Simulation summary

Q: What does DFT (r2SCAN) give for orthorhombic MgZn3STe3 (Pmm2) (remark: doubtful)?
A: The hole effective mass (harmonic mean over directions) is 0.552 m0.

Task: estimate the DFT-PBEsol result for orthorhombic Na4Au2PSb (Amm2) (remark: doubtful: the gap is so narrow that the bands may be inverted).
Answer: hole effective mass (harmonic mean over directions) 0.208 m0

Q: What does TASK give for rhombohedral CsScS2 (R-3m)?
A: The hole effective mass (harmonic mean over directions) is 0.602 m0.

Q: What does TASK give for trigonal Zr2Sn2PtS10 (P-3m1)?
A: The hole effective mass (harmonic mean over directions) is 2.023 m0.

Task: estimate the SOGGA result for LiSrP (R-3m).
Answer: hole effective mass (harmonic mean over directions) 0.725 m0

Q: What does DFT (LDA) give for trigonal Cd3Zn3S2Se4 (P3m1)?
A: The hole effective mass (harmonic mean over directions) is 0.236 m0.

Q: What does DFT (r2SCAN) give for GeGa2O4 (Ama2) (remark: doubtful)?
A: The hole effective mass (harmonic mean over directions) is 1.962 m0.

Task: estimate the DFT (r2SCAN) result for Ag3SbTe3 (R3c).
Answer: hole effective mass (harmonic mean over directions) 0.524 m0

Q: What does DFT (r2SCAN) give for rhombohedral Ca3Zn3Bi2SbH3 (R3)?
A: The hole effective mass (harmonic mean over directions) is 0.135 m0, the highest Γ-point phonon frequency of the simulation cell is 1385 cm-1 and the formation energy referenced to the P3m1 phases of CaZnSbH and CaZnBiH is 0.854 meV per atom.

Task: estimate the DFT-PBEsol result for rhombohedral BaMg2Sb2O8 (R-3).
Answer: hole effective mass (harmonic mean over directions) 1.551 m0, Voigt–Reuss–Hill shear modulus 32.01 GPa, Hill-averaged Young's modulus 79.05 GPa, single-crystal elastic constant C11 146.4 GPa and single-crystal elastic constant C12 61.31 GPa

Q: What does DFT (r2SCAN) give for tetragonal Pb3GeSe4 (P4/mmm)?
A: The hole effective mass (harmonic mean over directions) is 0.118 m0.

Task: estimate the SOGGA result for tetragonal CsCaH2F (P4/mmm).
Answer: hole effective mass (harmonic mean over directions) 0.646 m0, Voigt–Reuss–Hill shear modulus 23.82 GPa, Hill-averaged Young's modulus 57.47 GPa, single-crystal elastic constant C11 56.96 GPa and single-crystal elastic constant C12 10.01 GPa